Calculations on the (11-20) surface of CdZnSeTe [R3m] (10.5 Å film) with DFT-LDA yield a mean distance to the closest neighbouring atom of 2.503 Å, a film thickness t from the outermost nuclear positions of 9.377 Å and a minimum nearest-neighbour distance of 2.393 Å.

Calculations on a (001)-oriented surface of low cristobalite (silicon dioxide) (7.0-Å-thick slab) with DFT (PBEsol) yield a mean distance to the closest neighbouring atom of 1.584 Å, a film thickness t from the outermost nuclear positions of 6.067 Å and a minimum nearest-neighbour distance of 1.520 Å.